{"formula": "La2PbCaO6", "sg": "#14", "xc": "DFT (r2SCAN)", "first-stage gravimetric O2 release capacity [%]": 1.3}
{"formula": "K3MnO4 (potassium hypomanganate)", "sg": "#121", "xc": "r2SCAN+U", "first-stage gravimetric O2 release capacity [%]": 4.5}